Simulation summary

Calculations on monoclinic PbSn2GeSe2Te2 (space group #6) with LDA (remark: doubtful) yield a mean electron mass of 0.25 electron masses.

With PBEsol, we obtain for rhombohedral Sb6O8S (space group #148) a mean electron mass of 0.76 electron masses.

With PBEsol, we obtain for cubic Y4ZnMgO8 (space group #216) a mean electron mass of 0.41 electron masses.

Calculations on rhombohedral Al2ScYN4 (space group #160) with PBEsol (remark: doubtful: the gap is so narrow that the bands may be inverted) yield a mean electron mass of 0.30 electron masses.

With PBEsol, we obtain for monoclinic BaSiS3 (space group #12) (remark: doubtful) a mean electron mass of 0.72 electron masses.

Calculations on monoclinic Al3Sc3PNO6 (space group #8) with PBEsol yield a mean electron mass of 0.66 electron masses.

With PBEsol, we obtain for tetragonal ScAg2BSe4 (space group #82) a mean electron mass of 1.08 electron masses.

Calculations on tetragonal AlZnBS4 (space group #82) with HSE06 yield a mean electron mass of 0.52 electron masses.

Calculations on ZnCdSb4 (space group Pc) with PBEsol yield a mean electron mass of 0.10 electron masses.

Calculations on tetragonal HgZn2BeTe4 (space group #111) with HSE06 (remark: doubtful) yield a mean electron mass of 0.15 electron masses.

Calculations on RbNaBr2 (space group R-3m) with PBEsol yield a mean electron mass of 0.34 electron masses.

With vdW-DF3-opt2, we obtain for cubic AuCa2P (space group #225) a mean electron mass of 0.14 electron masses.